Computed values

With rSCAN, we obtain for BW (I41/amd, No. 141) (with the lattice vectors of VB) a density of electronic states g(E) within roughly 0.2 eV on either side of the Fermi level of 0.232 states/eV per atom.

With SG4, we obtain for InLuScZn (I4/mmm, No. 139) (under biaxial strain of -3% in the (110) plane) a density of electronic states g(E) within roughly 0.2 eV on either side of the Fermi level of 0.705 states/eV per atom, an E_strain of 9.814 meV/atom and a direction-averaged in-plane stress σip (positive for tension) of -2.401 GPa.

Calculations on hcp Ca with OFR2 (remark: doubtful) yield a density of electronic states g(E) within roughly 0.2 eV on either side of the Fermi level of 1.203 states/eV per atom.

Calculations on SrMgPdGe2 (I-4m2) (+1.5% shear strain between [100] and [001]) with HSE06 hybrid DFT yield a density of electronic states g(E) within roughly 0.2 eV on either side of the Fermi level of 0.272 states/eV per atom, an E_strain of 0.805 meV/atom and a τ of 0.806 GPa.